Calculated properties

Task: estimate the r²SCAN+rVV10 shifted to the HSE06 gap result for cinnabar mercury telluride.
Answer: n<sub>o</sub>(589 nm) 5.24 and refractive index along the c axis at 589 nm 6.81
Measurements on HgTe (F-43m) find a refractive index of 3.7.

Q: What does r²SCAN+rVV10 shifted to the HSE06 gap give for TlS<sub>3</sub>Br in P-1?
A: The index of refraction at 589 nm along a principal axis tilted 34° from b is 2.31, the refractive index at 589 nm at 30° to the c axis is 2.34 and the refractive index at 589 nm for light polarized along a is 2.73.

Q: What does r²SCAN+rVV10 shifted to the HSE06 gap give for KSmMgCl<sub>6</sub> in P-31c?
A: The n<sub>o</sub>(589 nm) is 1.69 and the refractive index along the c axis at 589 nm is 1.66.

Task: estimate the r²SCAN shifted to the HSE06 gap result for LiPbBrF<sub>2</sub> in Cmcm.
Answer: refractive index at 589 nm for light polarized along a 2.00, index of refraction for b-polarized light (589 nm) 1.89 and refractive index along the c axis at 589 nm 1.98